{"formula": "InTaO4", "sg": "C2/m, No. 12", "xc": "HSE", "theoretical energy band gap [eV]": 5.18}